Zr3Al4C6 (R-3m) was studied in r2SCAN, where its states at the Fermi level per eV per atom of its element (Zr 4d) equals 0.12, its states at the Fermi level per eV per atom of its element (Al 3p) equals 0.017 and its states at the Fermi level per eV per atom of its element (C 2p) equals 0.23.

Within r2SCAN+rVV10, NaAc2TaS6 (R-3) is found to have a formation energy of -1.86 eV/atom.